{"formula": "Ba8CuZnGa2N8", "sg": "P-1", "xc": "optB86b-vdW", "net spin moment [μB per atom]": 0.0}